Formula & Symmetry & System & Theory & Remark & Result \\
\hline
niobium(IV) selenide & - & isolated sheet & DFT-r2SCAN & - & workfunction 5.69 eV \\
MgAl & R3̄m & - & DFT (LDA) & - & average volume per atom 18.9 A^3/atom \\
In₂Ga₂Sb₃P & R3m & +4.5% uniaxial strain along [11-20] & DFT (LDA) & doubtful: it includes the strain energy of another functional's geometry & E_strain 19.79 meV per atom \\
hcp metallic silver & P6₃/mmc & - & DFT-r2SCAN & - & N(E) within ~0.2 eV of EF 0.277 states/eV per atom; average band velocity magnitude at EF 13.77 10⁵ m/s \\